| Formula | Symmetry | System | Method | Result |
|---|---|---|---|---|
| Ga2Al2NP3 | P3m1 | (11-20) surface, 3.7 Å film | DFT-PBEsol | conduction band minimum below the vacuum level 3.57 eV |
| SnHfSc | - | (100) slab, about 8 Å thick ({110} on the underlying tetragonal axes) | hybrid DFT (HSE06) | mean density of states in a window of roughly ±0.2 eV centred on EF 0.755 states/eV per atom |
| ordered Cd0.5Hg0.25Zn0.25S | P1 | neutral F_i defect, 32-atom cell, from the pure elements | DFT-PBEsol | defect formation enthalpy ΔHf -1.42 eV |
| V2MgO2F8 | - | neutral v_V defect in a sheet, 26-atom cell | hybrid DFT (HSE06) | computed maximum gap around the Fermi energy 2.004 eV; computed energy separation between the highest filled and lowest empty states 1.355 eV; net spin magnetization integrated over the cell 1 μB; largest single-site spin moment (m_max) 0.468 μB |